Relaxed structures from a DFT study of an ordered monolayer of the carboxylic acid C13H26O2 (R-COOH → RCOO* + ½ H2, R = dodecyl) on bare Re(0001)

They can include metastable forms, forms that only their symmetry keeps from distorting, and reference structures, such as a clean host or a free molecule. Many lattices were held, and may come from another functional. Learned potentials proposed many of the starting structures, and made any amorphous part.

A slab (13 C, 25 H, 2 O and 12 Re atoms), relaxed in rev-vdW-DF2 with the first 6 atoms held:
52
Lattice="0 4.7658 0 -4.1273 -2.3829 0 0 0 42" pbc="T T F"
Re -1.376 -0.794 1
Re -2.752 1.589 1
Re 0 1.589 1
Re -2.752 -1.589 3.226
Re -1.376 0.794 3.226
Re 0 3.177 3.226
Re -1.377 -0.781 5.521
Re -2.762 1.577 5.55
Re -0.017 1.604 5.523
Re -2.757 -1.577 7.566
Re -1.388 0.805 7.696
Re -0.006 3.188 7.706
O -3.887 0.817 9.842
O -1.623 0.834 9.807
C -2.747 0.765 10.416
H -3.899 -1.17 11.936
C -2.684 0.612 11.916
H -1.696 0.185 12.146
H -2.694 1.625 12.362
C -3.784 -0.248 12.533
H -0.627 2.658 12.466
H -2.451 -1.084 14.006
C -3.441 -0.587 13.985
H -0.467 -0.027 14.13
H -3.311 0.35 14.561
C -0.315 0.904 14.708
H -1.303 1.403 14.748
C -3.987 -1.835 16.123
H -2.998 2.435 16.069
H -1.002 3.488 16.302
H -3.823 -0.905 16.701
C -0.825 -0.354 16.885
H -1.81 0.145 16.966
H -3.465 1.163 18.195
C -0.323 4.044 18.28
H -1.461 2.217 18.484
H -0.141 0.204 18.86
C -1.274 3.143 19.061
H -2.257 -1.122 19.154
H -3.9 -0.104 20.355
C -0.754 2.784 20.452
H -1.897 0.963 20.699
H -0.556 3.713 21.019
C -1.695 1.896 21.26
H -2.675 2.402 21.364
H -0.184 1.028 22.535
C -1.152 1.551 22.647
H -2.341 -0.249 22.963
H -0.927 2.486 23.19
C -2.103 0.696 23.478
H -3.055 1.224 23.655
H -1.674 0.445 24.461

A slab (13 C, 25 H, 2 O and 12 Re atoms), relaxed in rev-vdW-DF2 with the first 6 atoms held:
52
Lattice="0 4.7658 0 -4.1273 -2.3829 0 0 0 42" pbc="T T F"
Re -1.376 -0.794 1
Re -2.752 1.589 1
Re 0 1.589 1
Re -2.752 -1.589 3.226
Re -1.376 0.794 3.226
Re 0 3.177 3.226
Re -2.748 1.597 5.518
Re -0.005 1.584 5.519
Re -1.399 -0.779 5.554
Re -4.122 0.793 7.566
Re -2.752 -1.585 7.699
Re -1.376 0.796 7.703
O -2.569 -1.412 9.809
O -1.44 0.551 9.834
C -1.994 -0.442 10.416
C -1.969 -0.512 11.922
H -3.949 2.046 12.013
H -2.107 3.195 12.191
H -2.86 0.023 12.305
H -0.67 1.137 12.472
C -0.7 0.037 12.57
C -0.618 4.379 14.037
H -0.676 3.273 14.088
H -2.594 2.106 14.219
H -1.51 -0.019 14.581
H -3.437 -1.214 14.791
C -3.489 2.446 14.776
H -3.489 0.799 16.171
C -3.426 1.904 16.203
H -1.276 1.991 16.396
H -0.192 4.621 16.765
C -2.17 2.306 16.968
H -2.113 3.409 17.033
H -2.171 0.604 18.3
C -2.111 1.707 18.372
H -4.088 -0.601 18.593
H -3.007 2.018 18.941
C -0.862 2.088 19.159
H -0.805 3.19 19.245
H -0.875 0.364 20.461
C -0.824 1.466 20.553
H -2.807 -0.84 20.81
H -1.732 1.762 21.11
C -3.717 -0.543 21.366
H -3.662 0.558 21.464
H -3.725 2.485 22.644
C -3.696 -1.181 22.754
H -1.546 3.709 23.083
H -0.494 1.475 23.292
C -2.485 -0.784 23.59
H -2.463 0.304 23.763
H -2.492 -1.278 24.574

A slab (13 C, 25 H, 2 O and 12 Re atoms), relaxed in rev-vdW-DF2 with the first 6 atoms held:
52
Lattice="0 4.7658 0 -4.1273 -2.3829 0 0 0 42" pbc="T T F"
Re -1.376 -0.794 1
Re -2.752 1.589 1
Re 0 1.589 1
Re -2.752 -1.589 3.226
Re -1.376 0.794 3.226
Re 0 3.177 3.226
Re -2.764 1.582 5.518
Re -0.02 1.595 5.519
Re -1.367 -0.779 5.555
Re -2.771 -1.597 7.566
Re -1.39 0.789 7.704
Re -0.015 3.177 7.701
O -1.384 0.511 9.821
O -0.244 3.321 9.83
C -0.939 -0.539 10.403
H -2.258 3.293 11.712
C -1.398 -0.775 11.82
H -1.802 0.168 12.215
H -3.962 0.194 12.279
C -0.386 3.382 12.789
H -3.773 1.771 13.074
H -1.548 1.862 13.793
C -1.089 2.839 14.038
H -1.932 3.507 14.295
H -3.416 -0.252 15.028
C -0.209 2.692 15.277
H -3.998 1.312 15.609
H -1.2 0.958 16.109
C -0.932 1.987 16.425
H -1.896 2.498 16.616
H -3.279 -0.93 17.538
C -0.134 1.928 17.726
H -4.033 0.574 18.067
H -1.088 0.141 18.483
C -0.87 1.17 18.83
H -1.859 1.642 18.991
H -3.266 -1.753 20.02
C -0.129 1.104 20.164
H -4.047 -0.252 20.524
H -1.117 4.078 20.861
C -0.917 0.339 21.227
H -1.912 0.811 21.343
H -3.363 2.178 22.483
C -0.231 0.27 22.589
H -0.035 1.297 22.955
H -1.218 3.243 23.284
C -1.047 -0.488 23.636
H -2.049 -0.029 23.711
H -3.518 1.406 24.976
C -0.389 4.257 25.015
H -0.258 0.514 25.406
H -0.994 3.694 25.745

A slab (12 Re atoms), relaxed in rev-vdW-DF2 with the first 6 atoms held:
12
Lattice="0 4.7658 0 -4.1273 -2.3829 0 0 0 42" pbc="T T F"
Re -1.376 -0.794 1
Re -2.752 1.589 1
Re 0 1.589 1
Re -2.752 -1.589 3.226
Re -1.376 0.794 3.226
Re 0 3.177 3.226
Re -1.385 -0.788 5.539
Re -2.761 1.594 5.538
Re -0.01 1.595 5.538
Re -2.76 -1.584 7.643
Re -1.383 0.799 7.644
Re -0.008 3.182 7.644

A slab (26 C, 50 H, 4 O and 28 Re atoms), relaxed in rev-vdW-DF2 with the first 14 atoms held:
108
Lattice="-6.8788 -7.1486 0 4.1273 -2.3829 0 0 0 42" pbc="T T F"
Re -2.752 -7.943 1
Re -4.127 -5.56 1
Re -1.376 -5.56 1
Re -2.752 -3.177 1
Re 0 -3.177 1
Re 2.751 -3.177 1
Re 1.376 -0.794 1
Re -5.503 -6.354 3.226
Re -2.751 -6.354 3.226
Re 0 -6.354 3.226
Re -1.376 -3.971 3.226
Re 1.376 -3.971 3.226
Re 0 -1.589 3.226
Re 2.752 -1.589 3.226
Re -2.757 -7.945 5.511
Re -1.379 -5.56 5.517
Re -2.777 -3.164 5.535
Re -0.004 -3.167 5.528
Re 1.353 -0.788 5.515
Re -4.16 -5.546 5.562
Re 2.737 -3.2 5.559
Re -4.134 -8.707 7.574
Re -2.754 -6.35 7.58
Re -1.372 -3.998 7.586
Re -5.516 -6.354 7.7
Re 0.008 -6.357 7.714
Re 1.382 -3.962 7.722
Re -0.014 -1.59 7.702
O -5.199 -6.283 9.805
O -3.981 -4.372 9.826
O -0.235 -1.471 9.817
O 1.634 -3.869 9.851
C -4.438 -5.43 10.382
C -1.354 -1.453 10.433
H -1.883 -5.652 11.386
C -4.012 -5.741 11.792
H -4.09 -6.833 11.923
C -1.325 -1.423 11.949
H -2.573 -4.15 11.993
H 0.798 -1.091 12.012
C -2.605 -5.246 12.12
H -2.9 -9.172 12.331
H 1.853 -3.368 12.304
H -1.331 -2.482 12.272
H -4.745 -5.294 12.49
C -0.097 -0.726 12.545
H -0.054 -5.529 13.241
C -2.202 -5.632 13.539
H -2.248 -6.734 13.65
H -0.779 -4.036 13.835
C -0.816 -5.137 13.942
H -4.668 -7.916 14.021
C 0.061 -0.965 14.051
H 0.048 -2.056 14.243
H -2.949 -5.237 14.254
H -5.512 -6.435 14.482
C -5.519 -7.535 14.619
H 3.32 -2.935 14.601
H -2.429 -3.027 15.148
C -0.454 -5.512 15.376
H -0.492 -6.614 15.49
H 0.954 -3.902 15.686
C 0.915 -5.002 15.816
H -3.109 -7.733 15.956
C -5.265 -7.858 16.095
H -1.229 -5.118 16.063
H 1.579 -1.807 16.241
H -3.883 -6.229 16.46
C -3.918 -7.328 16.596
H -6.083 -7.446 16.717
H -0.73 -2.866 17.078
C 1.241 -5.353 17.266
H -2.927 -4.07 17.394
H 2.643 -3.74 17.599
C -1.525 -2.457 17.731
H -1.459 -7.559 17.879
H 0.451 -4.948 17.928
C -3.616 -7.662 18.058
H -3.658 -8.76 18.201
H -2.212 -6.047 18.389
C -2.255 -7.145 18.53
H -4.413 -7.247 18.705
H 0.934 -2.695 19.028
C -1.224 -2.806 19.187
H -1.266 -3.906 19.313
H 0.172 -1.194 19.553
C 0.13 -2.294 19.676
H -3.914 -4.98 19.815
H -2.026 -2.402 19.835
C -1.944 -7.479 19.99
H -1.981 -8.577 20.129
H -0.55 -5.858 20.331
C -0.587 -6.957 20.465
H -2.742 -7.069 20.638
H 2.597 -2.507 20.993
C 0.423 -2.656 21.132
H 0.389 -3.756 21.243
H -5.077 -8.176 21.569
C 1.771 -2.128 21.619
H -2.237 -4.745 21.761
H -0.387 -2.264 21.776
C -4.408 -4.917 21.924
H -4.431 -6.016 22.05
C -3.059 -4.376 22.397
H -3.035 -3.274 22.356
H -1.088 -6.905 22.568
H 1.974 -2.422 22.661
H -2.842 -4.674 23.435

A slab (26 C, 50 H, 4 O and 28 Re atoms), relaxed in rev-vdW-DF2 with the first 14 atoms held:
108
Lattice="-6.8788 2.3829 0 -5.503 -4.7658 0 0 0 42" pbc="T T F"
Re -8.255 -3.177 1
Re -5.503 -3.177 1
Re -9.63 -0.794 1
Re -6.879 -0.794 1
Re -4.127 -0.794 1
Re -1.376 -0.794 1
Re -5.503 1.589 1
Re -6.879 -3.972 3.226
Re -11.006 -1.589 3.226
Re -8.255 -1.589 3.226
Re -5.503 -1.589 3.226
Re -2.752 -1.589 3.226
Re -6.879 0.794 3.226
Re -4.127 0.794 3.226
Re -8.263 -3.171 5.543
Re -5.494 -3.168 5.514
Re -9.613 -0.78 5.549
Re -6.871 -0.802 5.512
Re -1.378 -0.793 5.517
Re -5.488 1.583 5.504
Re -4.12 -0.806 5.581
Re -6.859 -3.997 7.588
Re -11.023 -1.598 7.581
Re -6.875 0.795 7.59
Re -8.235 -1.585 7.677
Re -5.5 -1.591 7.701
Re -4.122 0.83 7.677
Re -2.744 -1.596 7.757
O -8.313 -1.766 9.79
O -5.328 -1.585 9.825
O -3.933 1.036 9.78
O -3.071 -1.674 9.898
C -8.965 -2.695 10.369
C -4.22 -1.614 10.461
H -11.358 -1.991 11.481
H -5.588 1.038 11.578
C -9.292 -2.561 11.824
C -10.794 -2.768 12.034
C -4.285 -1.571 11.982
H -6.375 -1.039 12.123
H -6.071 -2.762 12.211
H -8.953 -1.576 12.178
H -3.884 -0.586 12.285
H -8.729 -3.327 12.389
H -3.565 -2.309 12.375
C -5.69 -1.785 12.562
H -0.885 0.094 13.24
H -7.402 0.752 13.28
C -11.168 -2.75 13.505
C -7.139 1.719 13.75
H -10.902 -1.774 13.955
H -5.049 1.269 14.044
C -5.765 -1.728 14.098
H -7.527 -2.97 14.229
H -7.871 -1.244 14.193
H -5.067 -2.465 14.538
H -5.417 -0.741 14.454
C -7.183 -1.995 14.623
H -2.354 -1.949 15.082
H -2.697 -0.218 15.076
C -7.47 1.682 15.235
C -2.055 -0.989 15.546
H -5.806 -4.503 15.698
H -6.836 0.919 15.727
H -9.139 -3.238 16.107
C -7.359 -2.004 16.146
H -9.468 -1.509 16.112
H -6.697 -2.768 16.596
C -8.813 -2.281 16.558
H -7.031 -1.038 16.573
H -4.102 -2.254 16.973
C -2.315 -1.036 17.048
H -4.415 -0.519 16.995
C -3.766 -1.303 17.43
H -1.987 -0.081 17.501
H -8.547 0.571 17.501
H -5.354 1.222 17.949
H -11.162 -1.809 17.982
C -9.062 -2.336 18.068
C -10.529 -2.601 18.427
H -8.426 -3.121 18.52
H -8.735 -1.387 18.534
H -5.766 -2.554 18.92
C -3.963 -1.359 18.943
H -6.057 -0.816 18.961
H -3.312 -2.148 19.363
C -5.405 -1.61 19.373
H -3.606 -0.412 19.39
H -6.021 -4.514 19.825
H -7.107 0.898 19.786
C -10.805 -2.677 19.932
C -6.775 1.835 20.272
H -10.474 -1.739 20.416
H -4.681 1.29 20.38
H -7.399 -2.872 20.894
C -5.578 -1.676 20.89
H -7.686 -1.125 20.939
H -4.927 -2.47 21.296
C -7.025 -1.924 21.311
H -5.213 -0.734 21.339
H -2.297 -0.083 21.704
H -8.883 0.551 21.655
C -7.06 1.753 21.774
C -1.654 -0.886 22.098
H -6.441 0.954 22.219
H -5.358 -4.458 22.259
H -7.136 -1.97 22.406
H -1.823 -0.945 23.184

A slab (28 Re atoms), relaxed in rev-vdW-DF2 with the first 14 atoms held:
28
Lattice="-6.8788 2.3829 0 -5.503 -4.7658 0 0 0 42" pbc="T T F"
Re -8.255 -3.177 1
Re -5.503 -3.177 1
Re -9.63 -0.794 1
Re -6.879 -0.794 1
Re -4.127 -0.794 1
Re -1.376 -0.794 1
Re -5.503 1.589 1
Re -6.879 -3.971 3.226
Re -11.006 -1.589 3.226
Re -8.254 -1.589 3.226
Re -5.503 -1.589 3.226
Re -2.751 -1.589 3.226
Re -6.879 0.794 3.226
Re -4.127 0.794 3.226
Re -8.243 -3.177 5.537
Re -5.492 -3.177 5.537
Re -9.62 -0.794 5.537
Re -6.867 -0.795 5.538
Re -4.117 -0.794 5.537
Re -1.365 -0.796 5.538
Re -5.493 1.59 5.537
Re -6.87 -3.971 7.642
Re -10.997 -1.589 7.643
Re -8.246 -1.589 7.642
Re -5.494 -1.588 7.643
Re -2.742 -1.588 7.643
Re -6.869 0.795 7.642
Re -4.117 0.794 7.642

A slab (26 C, 50 H, 4 O and 28 Re atoms), relaxed in rev-vdW-DF2 with the first 14 atoms held:
108
Lattice="-6.8788 -7.1486 0 4.1273 -2.3829 0 0 0 42" pbc="T T F"
Re -2.752 -7.943 1
Re -4.127 -5.56 1
Re -1.376 -5.56 1
Re -2.752 -3.177 1
Re 0 -3.177 1
Re 2.751 -3.177 1
Re 1.376 -0.794 1
Re -5.503 -6.354 3.226
Re -2.751 -6.354 3.226
Re 0 -6.354 3.226
Re -1.376 -3.971 3.226
Re 1.376 -3.971 3.226
Re 0 -1.589 3.226
Re 2.752 -1.589 3.226
Re -2.766 -7.959 5.527
Re -5.502 -7.941 5.53
Re -1.379 -5.568 5.511
Re -2.773 -3.173 5.524
Re 0 -3.186 5.519
Re -4.16 -5.552 5.553
Re 2.722 -3.169 5.56
Re -2.751 -6.356 7.569
Re -1.382 -3.973 7.591
Re -0.002 -1.6 7.575
Re -5.506 -6.365 7.712
Re -0.01 -6.362 7.692
Re 1.378 -3.972 7.716
Re 2.755 -1.595 7.724
O 0.021 -6.627 9.807
O -5.255 -6.196 9.821
O 1.583 -3.837 9.838
O 2.713 -1.876 9.866
C -4.574 -5.278 10.396
C 2.182 -2.882 10.448
H -2.2 -4.804 11.579
C -4.247 -5.464 11.853
H -4.119 -6.549 12.008
C 2.266 -2.991 11.957
H 0.293 -0.433 12.011
H 2.157 -4.059 12.208
C -3.014 -4.691 12.321
H -3.302 -8.474 12.406
H -3.244 -3.61 12.351
H 1.378 -2.482 12.384
H -1.006 -7.562 12.45
C 3.549 -2.418 12.565
H -0.592 -4.252 13.534
H -2.236 -6.245 13.594
C -2.545 -5.185 13.685
H -5.169 -7.332 14.101
C 3.684 -2.744 14.057
H -0.472 -1.459 14.194
C -1.397 -4.379 14.287
H -3.392 -5.19 14.396
H -1.755 -3.36 14.532
H -1.894 -8.243 14.583
H 2.806 -2.347 14.607
C -6.037 -6.963 14.682
H -0.393 -6.021 15.26
C -0.827 -5.041 15.54
H 1.03 -3.923 15.556
H -3.683 -7.166 16.1
C -5.838 -7.332 16.153
H -1.653 -5.27 16.241
C 0.229 -4.213 16.266
H 1.017 -1.285 16.263
H -4.506 -5.693 16.628
H -0.227 -3.266 16.616
C -4.523 -6.797 16.722
H -2.559 -9.329 16.753
H -2.793 -3.495 17.087
C 0.842 -4.955 17.452
H 2.653 -3.774 17.57
H -2.113 -7.037 18.076
H 0.033 -5.292 18.129
C -4.27 -7.179 18.18
C 1.848 -4.125 18.246
H -4.3 -8.282 18.282
H -2.908 -5.556 18.627
H 1.35 -3.212 18.626
C -2.935 -6.66 18.717
H -5.095 -6.793 18.812
H -1.153 -3.413 19.032
C -1.664 -2.509 19.416
H 0.131 -1.311 19.581
H -0.51 -6.916 20.071
H -2.475 -2.878 20.075
C -2.668 -7.057 20.169
C -0.681 -1.68 20.239
H -2.697 -8.161 20.257
H -1.306 -5.437 20.62
H 2.933 -3.16 20.623
C -1.335 -6.54 20.709
H -3.49 -6.68 20.807
H 0.448 -3.345 21.025
C -0.072 -2.449 21.412
H 1.721 -1.222 21.612
H -3.026 -4.367 22.095
H -0.884 -2.825 22.06
C -1.071 -6.939 22.162
H -5.208 -5.659 22.242
C 0.898 -1.604 22.237
C 0.25 -6.392 22.699
H 0.264 -5.29 22.67
H 0.384 -0.734 22.677
H -1.906 -6.582 22.793
H 1.343 -2.182 23.062
H -3.7 -4.319 23.741

A slab (13 C, 25 H, 2 O and 16 Re atoms), relaxed in rev-vdW-DF2 with the first 8 atoms held:
56
Lattice="-2.7515 -4.7658 0 4.1273 -2.3829 0 0 0 42" pbc="T T F"
Re 1.376 -5.56 1
Re 0 -3.177 1
Re 2.751 -3.177 1
Re 1.376 -0.794 1
Re -1.376 -3.971 3.226
Re 1.376 -3.971 3.226
Re 0 -1.589 3.226
Re 2.752 -1.589 3.226
Re 1.36 -5.529 5.513
Re -0.013 -3.155 5.534
Re 1.353 -0.784 5.51
Re 2.733 -3.184 5.566
Re -0.02 -6.321 7.586
Re -1.386 -3.962 7.595
Re 1.354 -3.971 7.72
Re -0.008 -1.553 7.707
O 1.626 -3.904 9.838
O -0.245 -1.351 9.833
C 2.748 -3.725 10.427
H 1.639 -1.536 11.377
H 0.624 -6.063 11.62
C 2.708 -3.354 11.884
C 2.49 -1.83 12.017
H 1.868 -3.887 12.357
H -0.485 -1.278 12.379
H -1.634 -4.381 12.993
H 0.076 -4.109 13.311
C 2.221 -1.421 13.466
C -0.801 -4.692 13.652
H 1.348 -1.991 13.841
H 0.318 -6.49 14.108
H 1.945 -4.868 14.674
H -0.468 -2.263 15.029
C -1.123 -4.327 15.103
C -1.366 -2.835 15.335
H -2.015 -4.897 15.429
H -0.299 -4.669 15.759
H 1.392 -3.019 16.361
C 2.418 -4.881 16.787
H 3.102 -2.826 16.752
C 2.19 -3.388 17.034
H 1.511 -5.443 17.085
H -0.902 -2.862 17.45
H 0.819 -1.191 18.065
H -0.226 -5.782 18.476
C 1.824 -3.064 18.483
C 1.606 -1.573 18.743
H 0.907 -3.621 18.758
H 2.617 -3.443 19.156
H 1.657 -6.484 19.751
C 1.226 -1.254 20.191
H -0.779 -3.972 20.276
C -1.719 -4.524 20.439
H 0.3 -1.799 20.451
H 2.008 -1.646 20.868
H -2.051 -4.319 21.469

A slab (13 C, 25 H, 2 O and 16 Re atoms), relaxed in rev-vdW-DF2 with the first 8 atoms held:
56
Lattice="2.7515 4.7658 0 -5.503 0 0 0 0 42" pbc="T T F"
Re -2.751 1.589 1
Re 0 1.589 1
Re -1.376 3.971 1
Re 1.376 3.971 1
Re -4.127 0.794 3.226
Re -1.376 0.794 3.226
Re -2.751 3.177 3.226
Re 0 3.177 3.226
Re -2.747 1.592 5.547
Re -0.022 1.576 5.525
Re -1.399 3.958 5.528
Re 1.38 3.974 5.516
Re -4.145 0.785 7.586
Re 0.023 3.189 7.576
Re -1.391 0.799 7.703
Re -2.751 3.162 7.714
O -1.388 1.061 9.822
O -2.476 3.047 9.842
C -1.719 2.163 10.381
H 0.647 1.282 11.36
H -0.637 3.492 11.59
C -1.1 2.494 11.718
C -0.056 1.484 12.19
H -0.542 0.514 12.407
H -1.904 2.64 12.462
H -3.081 0.678 13.094
H 1.236 2.923 13.148
C 0.719 1.978 13.409
C -3.762 0.963 13.921
H -4.286 0.031 14.212
H 0.018 2.236 14.226
H -1.254 0.144 14.817
H -2.404 2.398 14.807
C -2.94 1.474 15.104
C -1.933 0.455 15.635
H -3.622 1.777 15.921
H 0.282 4.301 15.944
H -0.565 1.894 16.498
H -2.174 4.406 16.549
C -1.107 0.979 16.81
C 2.645 4.727 17.359
H -1.787 1.298 17.623
H 2.102 3.814 17.674
H -4.245 1.406 18.217
H -0.355 3.919 18.299
C -4.791 0.495 18.535
C -1.045 4.247 19.101
H 0.026 0.823 19.34
H -1.591 3.336 19.418
H -2.444 0.929 19.968
H 1.47 3.436 20.06
C -2.986 0.016 20.282
C 0.757 3.759 20.836
H -3.679 0.337 21.082
H 0.234 2.857 21.197
H 1.338 4.168 21.678

A slab (16 Re atoms), relaxed in rev-vdW-DF2 with the first 8 atoms held:
16
Lattice="2.7515 4.7658 0 -5.503 0 0 0 0 42" pbc="T T F"
Re -2.752 1.589 1
Re 0 1.589 1
Re -1.376 3.971 1
Re 1.376 3.971 1
Re -4.127 0.794 3.226
Re -1.376 0.794 3.226
Re -2.751 3.177 3.226
Re 0 3.177 3.226
Re -2.752 1.588 5.537
Re 0 1.589 5.537
Re -1.376 3.971 5.537
Re 1.376 3.971 5.537
Re -4.127 0.793 7.643
Re -1.377 0.793 7.643
Re -2.752 3.177 7.642
Re -0.001 3.176 7.643

A slab (13 C, 25 H, 2 O and 16 Re atoms), relaxed in rev-vdW-DF2 with the first 8 atoms held:
56
Lattice="-2.7515 -4.7658 0 4.1273 -2.3829 0 0 0 42" pbc="T T F"
Re 1.376 -5.56 1
Re 0 -3.177 1
Re 2.751 -3.177 1
Re 1.376 -0.794 1
Re -1.376 -3.971 3.226
Re 1.376 -3.971 3.226
Re 0 -1.589 3.226
Re 2.752 -1.589 3.226
Re 1.339 -5.562 5.516
Re -0.019 -3.16 5.508
Re 1.349 -0.796 5.535
Re 2.746 -3.157 5.562
Re -1.382 -3.965 7.59
Re 1.343 -3.966 7.589
Re -0.005 -6.332 7.722
Re -0.033 -1.597 7.705
O -0.221 -1.436 9.824
O 2.931 -1.775 9.853
C 3.491 -2.77 10.431
H -1.022 -4.671 11.425
C 3.77 -2.685 11.905
H 2.201 -5.627 11.967
C -1.779 -4.324 12.154
H -0.279 -1.329 12.294
H 2.942 -2.168 12.416
H 0.71 -3.789 13.129
C -1.264 -4.566 13.573
H -1.016 -5.639 13.683
C -0.043 -3.723 13.941
H -0.34 -2.659 13.999
H -2.073 -4.372 14.304
H 2.485 -3.144 14.875
H 0.969 -5.176 15.184
C 0.6 -4.136 15.265
C 1.746 -3.221 15.698
H 1.357 -2.196 15.854
H -0.172 -4.155 16.059
H 0.17 -0.229 16.618
H -1.247 -2.319 16.794
C 2.455 -3.695 16.966
C 3.561 -2.749 17.436
H 0.379 -6.512 17.625
H 1.711 -3.818 17.778
H -0.761 -4.51 18.371
H 0.603 -1.849 18.492
C 0.158 -0.855 18.689
C -1.506 -4.663 19.177
H -1.952 -3.668 19.367
H -0.58 -1.012 19.5
H 1.045 -3.998 20.147
H -0.333 -6.134 20.243
C -0.789 -5.145 20.439
C 0.282 -4.169 20.925
H -1.535 -5.308 21.239
H -0.159 -3.189 21.173
H 0.797 -4.543 21.824
